Task: estimate the BEEF-vdW result for CdHfF₆ (P3).
Answer: CBM effective mass 0.72 m₀

Q: What does r2SCAN+rVV10 give for AgSc₂AlO₅ (P3m1)?
A: The heat of formation is -2.84 eV atom⁻¹.